Computed values

GaBi₃Se₃Te₃, 2D sheet; hybrid DFT (HSE06) (remark: doubtful); electron affinity 4.83 eV
SnGeO4, sheet, +1.6% uniaxial strain along a shortest lattice vector; PBE+D3(BJ); electron affinity 6.19 eV
VOBr, sheet, +0.75% biaxial strain in its plane; hybrid DFT (HSE06) (remark: doubtful: this k-mesh is coarse for a metal); electron affinity 4.49 eV
TiSnS4, sheet, +1.2% biaxial strain in its plane; HSEsol; electron affinity 6.30 eV
SnTiHf₄S₁₂, 2D sheet; HSEsol; electron affinity 5.65 eV
InSe, sheet, -0.75% biaxial strain in its plane; PBE+D3(BJ)+SOC; electron affinity 4.47 eV
PbI2, sheet, -1% biaxial strain in its plane; DFT (PBEsol); electron affinity 3.79 eV
AgBr (silver bromide), 2D sheet; DFT (PBE); electron affinity 4.46 eV